## InGaZnO$_{4}$ in the amorphous state, O atom (bonded to 2 Ga and 1 Zn; 3.66 Å from the defect) at interstitial H (charge -1; as a hydroxyl; nearest metals Ga at 2.4 Å, Ga at 2.5 Å, Zn at 2.8 Å, Ga at 2.9 Å and Ga at 3.1 Å)
r²SCAN results
remark: such values missed their lab check; a learned potential made the glass; metals trap two of the electrons, and in HSE06 such forms are almost never as stable as charge +1
¹⁷O quadrupolar coupling constant C_Q: 5.69 MHz
EFG asymmetry parameter η: 0.38